Simulation summary

Within GGA-PBE, the (110) surface of TaCoSb (F-43m) (8.4 Å film) is found to have an E_vac − E_VBM of 4.55 eV.

Within SevenNet-0+D3(BJ) (machine-learned potential), the (110) facet of ZrNF (F-43m) (5.5 Å film) is found to have a γ_surf of 1.30 J/m2.

Within HSE06@PBE, the (010) surface of SnGeO4 (P21212) (10.2 Å film) is found to have a calculated smallest valence-to-conduction band gap at the same k-point of 2.976 eV.

Within LDA, a freestanding sheet of HfPtSSe3 (Pm) (2 layers) is found to have a directionally averaged hole effective mass (harmonic mean) of 0.527 m0.

ordered Ge1.5SnSi0.5N4 (R-3m) was studied in PET-OMAD-S (machine-learned potential), where its volume equals 10.7 A^3/atom.

Within GGA-PBE, a thin film exposing the (110) face of W (about 11 Å thick, with Ti for the outermost W) is found to have a magnetization M of 0.00 μB/atom.

The (11-20) facet of CuInO2 (R3m) (7.0 Å film) was studied in vdW-DF-cx, where its E_vac − E_VBM equals 4.63 eV.

Within GGA-PBEsol, Cs2LiInCl4 (P4mm) is found to have a lattice parameter along the a axis of 4.887 Å and a lattice parameter c of 11.42 Å.